Simulation summary

FeCoSb in No. 129 / PET-OMat-S (machine-learned potential) / elastic constant C44 43.14 GPa / Poisson's ratio (Hill average) 0.346 / longitudinal speed of sound in a polycrystal 4.006 km/s / transverse speed of sound in a polycrystal 1.942 km/s / elastic Debye temperature 261.7 K
InScY2N4 in No. 123 / PET-MAD-S 1.6 (machine-learned potential) / elastic constant C44 126.0 GPa / Poisson's ratio (Hill average) 0.208 / longitudinal speed of sound in a polycrystal 7.380 km/s / transverse speed of sound in a polycrystal 4.481 km/s / elastic Debye temperature 620.0 K
Be2SSe in I-42d / PET-OMAD-S (machine-learned potential) / elastic constant C44 71.93 GPa / Poisson's ratio (Hill average) 0.223 / longitudinal speed of sound in a polycrystal 6.789 km/s / transverse speed of sound in a polycrystal 4.052 km/s / elastic Debye temperature 535.9 K
Mn3FeNi2 in P4/mmm / SevenNet-l3i5 (machine-learned potential) (remark: doubtful: it relaxed to a cell whose proportions differ from the given one's by over 8%) / elastic constant C44 112.5 GPa / Poisson's ratio (Hill average) 0.396
Mo2WNb in No. 216 / DFT-PBEsol / elastic constant C44 98.83 GPa / Drude plasma energy (mean over directions) 7.480 eV / resistivity times mean free path, ρλ (mean over directions) 7.399 10⁻¹⁶ Ω m² / Poisson's ratio (Hill average) 0.307 / longitudinal speed of sound in a polycrystal 5.880 km/s / transverse speed of sound in a polycrystal 3.100 km/s
BaSrSi in No. 131 / DFT-PBEsol / elastic constant C44 8.72 GPa / Poisson's ratio (Hill average) 0.287 / longitudinal speed of sound in a polycrystal 3.386 km/s / transverse speed of sound in a polycrystal 1.850 km/s / elastic Debye temperature 182.5 K
HfNiAl5 in P4/mmm / PET-OMat-S (machine-learned potential) / elastic constant C44 56.15 GPa / Poisson's ratio (Hill average) 0.262 / longitudinal speed of sound in a polycrystal 5.877 km/s / transverse speed of sound in a polycrystal 3.336 km/s / elastic Debye temperature 436.2 K
ZrBi2BaO6 in No. 148 / MACE-MPA-0 (machine-learned potential) / elastic constant C44 29.45 GPa / Poisson's ratio (Hill average) 0.293 / longitudinal speed of sound in a polycrystal 3.809 km/s / transverse speed of sound in a polycrystal 2.061 km/s / elastic Debye temperature 260.6 K
Cu3YAs2 in No. 164 / DFT-HSE06 / elastic constant C44 28.29 GPa / Poisson's ratio (Hill average) 0.357 / longitudinal speed of sound in a polycrystal 4.440 km/s / transverse speed of sound in a polycrystal 2.093 km/s / elastic Debye temperature 275.9 K
Zn2Be3SeTe4 in No. 160 / PET-OMAD-S (machine-learned potential) / elastic constant C44 28.94 GPa / Poisson's ratio (Hill average) 0.262 / longitudinal speed of sound in a polycrystal 4.318 km/s / transverse speed of sound in a polycrystal 2.453 km/s / elastic Debye temperature 284.2 K
TaSe4 in No. 124 / PET-OMAD-S (machine-learned potential) / elastic constant C44 23.83 GPa / Poisson's ratio (Hill average) 0.193 / longitudinal speed of sound in a polycrystal 3.424 km/s / transverse speed of sound in a polycrystal 2.111 km/s / elastic Debye temperature 247.4 K
Zn3Cd3MgTe7 in No. 160 / PET-OMat-S (machine-learned potential) / elastic constant C44 13.64 GPa / Poisson's ratio (Hill average) 0.318 / longitudinal speed of sound in a polycrystal 3.323 km/s / transverse speed of sound in a polycrystal 1.718 km/s / elastic Debye temperature 178.3 K